Calculated properties

[HSE06] Dy2O3 [Ia-3], F in an interstitial position (F_{i}) (remark: a lower state may be missing; a further charge may be stable; this method missed its lab check): highest stable charge state = 1 e
[r2SCAN with a full core hole] a-InGaZnO (In:Ga:Zn = 10:1:1), O atom (neighbours In at 2.14 Å (which has 5 O), In at 2.15 Å (5 O), In at 2.26 Å (6 O), In at 2.40 Å (5 O); 2.37 Å from the defect) at an O vacancy (charge +2; the missing O was bonded to 4 In; nearest metals In at 2.1 Å, In at 2.2 Å, In at 2.5 Å, In at 2.6 Å and Zn at 3.4 Å), broadened by 1 eV, energy scale aligned to the experimental peak of ZnO (remark: not checked against measurements; a learned potential made the glass): O K-edge absorption cross section at the 1st of 3 peaks = 1.01 Mb, O K-edge XAS peak cross-section (peak 2 of 3) = 0.75 Mb, oxygen K-edge X-ray absorption cross section at peak 3 of 3 = 0.38 Mb
[RPBE//rev-vdW-DF2] reaction Mo(PhEt)2* → Mo(PhEt)* + PhEt* on Mo(110) precovered with 1.1 PhEt per nm², 1.75 nm² cell, PhEt: ethylbenzene (remark: any barrier to entering the layer is left out; only an estimate, as no saddle converged): ETS relative to the gas-phase reactant = 2.15 eV
[rev-vdW-DF2] bare Ge(100), with buckled dimers (p(2×2)), band of the Ge-O stretch of O bonded to Ge and Mo (one mode per cell) at the reacting site before the step MoO2Cl* → MoO2* + Cl* (earlier: MoO2Cl2 dissociates at its bond to Cl), 1.3 nm² cell: harmonic frequency = 448 cm^-1
[PBEsol (partly with r2SCAN force constants) + T-matrix and Boltzmann transport] 3C-SiC [F-43m], Fe atom occupying a Si lattice site (FeSi), q = +2, 2 unpaired spins, without phonon-carrier scattering (remark: the same calculation in r2SCAN missed its lab check on dopants that give free carriers; the defect's scattering is probably a little low; leaves out scattering by the defect's spin or reorientation; may not be converged in the phonon mesh; from a small supercell, whose images affect the defect strongly): concentration of defects at which the phonon thermal conductivity at 300 K falls by 10% = 6e+18 cm^-3, concentration of defects at which the phonon thermal conductivity at 300 K falls by 50% = 1e+20 cm^-3
[RPBE on r2SCAN geometries] TaN [P-6m2], dissolved Hf, chemical potentials bounded by the elemental phases or spontaneous vacancy formation, competing compounds not considered (remark: the same calculation in r2SCAN missed its lab check): equilibrium Ea for Ta-vacancy-assisted diffusion from the ground-state site, Ta-rich = 6.41 eV, equilibrium activation energy Q for diffusion via Ta vacancies in the N-rich limit, measured from its lowest-energy site = 4.52 eV
[TASK] •N≡Ga3 dangling bond with the N replaced by S, near the interface of SiO2 on polar-face Al0.25Ga0.75N, 1.1 Å from the SiO2/N-face Al0.25Ga0.75N(000-1) interface (interface 2), on the Al0.25Ga0.75N side (remark: one site in one model; a metastable level in HSE06; the same calculation in HSE06 missed its lab check): (+1/0) charge transition level above the VBM of Al0.25Ga0.75N = 0.07 eV
[r2SCAN] a-InGaZnO (In:Ga:Zn = 1:3:6), Ga atom (with a share of the trapped electrons; neighbours O at 1.86, 1.87 and 1.96 Å; nearest metal Zn at 2.46 Å; 1.39 Å from the defect) at an O vacancy (charge 0; the missing O was bonded to 1 Ga and 3 Zn; nearest metals Ga at 1.4 Å, Zn at 1.7 Å, Zn at 1.8 Å, Zn at 2.5 Å and Zn at 3.5 Å) (remark: a learned potential made the glass): s-electron gain inside the atomic sphere vs. the same atom with no defect = 0.10
[PBEsol on r2SCAN geometries] Ta-site Re in amorphous Ta50Si20N30, site average (remark: not checked against measurements; a learned potential made the glass; only 2 sites gave a value; sites were chosen for an easy hop of the host's atom): solute–vacancy binding energy for an adjacent Ta vacancy (positive = attraction) = -0.19 eV, vacancy-assisted diffusion activation energy measured from the Ta self-diffusion value (difference of migration barriers, less the binding to the vacancy) = -0.19 eV
[transition-state theory on r2SCAN+rVV10] hydroxylated α-Al2O3(0001), with 5.1 terminal OH and 5.1 bridging OH per nm², reaction O-H* + GaMe3 → O-GaMe2* + CH4 (first ligand exchange), 1.37 nm² cell (remark: this method missed its lab check on barriers): decadic logarithm of the unimolecular rate constant (s⁻¹) for reaction of the adsorbed complex at 300 °C = 6.6, decadic logarithm of the unimolecular rate constant (s⁻¹) for reaction of the adsorbed complex at 400 °C = 7.4
[CCSD(T)//ωB97X-D3(BJ)] the gas-phase dissociation InBr3(OMe2) → InBr2(OMe2) + Br (remark: not checked against measurements): 0 K bond dissociation energy = 3.44 eV
[HSE06 on r2SCAN geometries] amorphous ternary oxide containing indium and zinc in a mole ratio of 1 to 2, Zn atom (neighbours O at 1.97, 1.98 and 1.99 Å; H at 1.63 Å; nearest metal Zn at 2.85 Å; 1.63 Å from the defect) at an O vacancy holding one H (charge -1; as H on metal; the missing O was bonded to 5 Zn; nearest metals Zn at 1.8 Å, Zn at 1.9 Å, Zn at 2.1 Å, Zn at 2.2 Å and Zn at 2.3 Å) (remark: such values missed their lab check; a learned potential made the glass; it may ionize in a larger cell; metals trap two of the electrons, and in HSE06 such forms are almost never as stable as charge +1; the sign means little, as η is near 1): nuclear quadrupole coupling constant C_Q of ⁶⁷Zn = 15.5 MHz, asymmetry parameter η of the electric field gradient tensor = 0.99
[r2SCAN] interstitial Li in amorphous Ta39Al14N47, largest interstitial voids as initial sites, relaxed, arithmetic mean over sites (remark: a learned potential made the glass): Bader effective charge of Li at the easiest hop's saddle, positive for electron loss = 0.85 e, Bader volume of Li at the saddle point of the lowest-barrier hop = 2.7 Å^3, magnetic moment of Li at the saddle point of the lowest-barrier hop = 0 μ_B, first-neighbor distance of Li at the saddle of the hop with the lowest activation energy = 1.86 Å
[binary-encounter-Bethe (BEB) theory on Hartree-Fock orbitals with an ωB97M-V threshold] gaseous PO2F, name: fluorodioxophosphorus (remark: this method missed its lab check): peak total electron-impact ionisation cross-section = 5.57 Å²
[r2SCAN] anatase TiO2 [I41/amd], Mg on Ti's site, net spin 2 μB at charge +2 and 1 μB at charge +1 (remark: the same atoms are lower as another defect; one charge would lose its carrier to a band; the host also self-traps holes; such energies were too low in their lab check): vertical photoionisation energy for hole release from charge state +2 = 0.99 eV
[PBEsol on rescaled r2SCAN geometries] Bi2O2Se [I4/mmm], cleavage on the (001) plane, anti-ThCr2Si2-type structure, a cut that shares one atomic plane's atoms between the two sides, with O outermost on both sides (remark: not checked against measurements; the clean faces are a reconstruction, which may need heat to form; may depend on the slab's thickness): relaxed work of separation W_sep in the 1×1 surface cell (both surfaces combined) = 2.45 J m-2
[r2SCAN+rVV10] CoCp2 adsorbed on bare Ni(111), molecularly adsorbed at 1.20 per nm² (remark: partly dissociated, with a bond stretched by over 18%): net Bader charge of the adsorbate = -0.36 e, ΔWF on adsorption = -1.23 eV, magnitude of the net Hirshfeld spin moment on the adsorbate = 1.99 μ_B
[DD-PBE0 on HSE06 geometries] baddeleyite-type HfO2, Ta atom occupying a Hf lattice site paired with a S atom occupying an O lattice site (TaHf–SO), charge -1, spin 1, on the O site with 3 Hf at a mean 2.08 Å, about C1 symmetry, nucleus: Ta with 6 O at 2.14 to 2.24 Å and 1 S at 2.33 Å, part of the defect and with the most spin: integrated spin magnetization in the atom's Voronoi volume = 1.231 electrons
[PBE0-D3(BJ)/SMD//B3LYP-D4] breaking of the silicon–silicon bond in SiH3-SiH3 (a molecular model of silicon) by the HF2⁻ ion in water, no added explicit waters, c(etchant) = 1 mol dm⁻³, via an associative pathway (remark: this method missed its lab check; with so few waters the separated reactants lie too high, so the etchant seems too reactive): free energy of the pre-reaction complex with respect to the isolated reactants at 25 °C = 27.6 kJ mol⁻¹, ΔG_TS1 relative to the sum of the isolated reactants (Si–F bond making, T = 25 °C) = 72.8 kJ mol⁻¹, ΔG of the adduct intermediate with respect to the separate reactants at 25 °C = 50.3 kJ mol⁻¹, Gibbs free energy of TS2 (Si–Si cleavage and H transfer) relative to the separated reactants at 25 °C = 75.7 kJ mol⁻¹, G_rel of the product complex (25 °C, reference: infinitely separated reactants) = -63.6 kJ mol⁻¹
[DD-RSH-CAM] alpha-As2Te3 [C2/m], Ni on As's site, on the 4i site with 6 Te neighbours at a mean 2.88 Å (remark: this charge state isn't settled): shortest Ni–Te separation, defect charge -1 = 2.75 Å, Ni displacement from the ideal lattice site, charge state -1 = 0.12 Å
[LAK on r2SCAN geometries] amorphous ternary oxide containing gallium and zinc in a mole ratio of 1 to 5, O atom (bonded to 1 Ga and 3 Zn; 2.92 Å from the defect) at an O vacancy (charge +2; the missing O was bonded to 1 Ga and 3 Zn; nearest metals Zn at 1.8 Å, Zn at 2.1 Å, Zn at 2.3 Å, Ga at 2.5 Å and Zn at 3.2 Å) (remark: such values missed their lab check; a learned potential made the glass): ¹⁷O quadrupole coupling constant (C_Q) = -3.21 MHz
[r2SCAN+rVV10//rev-vdW-DF2] loss of one H atom from adsorbed CH3CH2I to the Ir(111) surface, leaving CH2CH2I* and H*, at a fluorine precoverage of 11.6 atoms per nm², surface cell area 1.03 nm² (remark: the same calculation in rev-vdW-DF2 missed its lab check on clean surfaces' barriers; any barrier to entering the layer is left out): ETS relative to the gas-phase reactant = -1.79 eV
[r2SCAN-D4/SMD//B3LYP-D4] Ge–Ge bond cleavage by water in the Ge cluster model Ge(GeH3)(OH)2-GeH3 in the aqueous phase, 4 additional explicit water molecules, pure water, associative mechanism (remark: this method missed its lab check): free energy of the pre-reaction complex with respect to the isolated reactants at 25 °C = 7.2 kJ mol⁻¹, relative free energy ΔG of the adduct IM1 at 25 °C (separated reactants taken as zero) = 78.3 kJ mol⁻¹, G(INT2) − G(separated reactants) at 25 °C (bond broken, new group on the center) = 117.3 kJ mol⁻¹, G_rel of the product complex (25 °C, reference: infinitely separated reactants) = 7.0 kJ mol⁻¹
[LAK on r2SCAN geometries] a-InGaZnO (In:Ga:Zn = 3:2:1), O atom (bonded to 1 In, 1 Ga and 2 Zn at 1.82 to 2.36 Å), quenched structure 8, no defects (remark: such values missed their lab check; a learned potential made the glass): ¹⁷O quadrupole coupling constant (C_Q) = -2.74 MHz